## Cd2GeTe2Se (space group R3m)
r2SCAN meta-GGA results
ion-clamped dielectric constant (r²SCAN): 11.37

## Ca4SnTe5(0001) slab (space group R-3m)
r2SCAN+rVV10 results
E_vac − E_VBM: 4.94 eV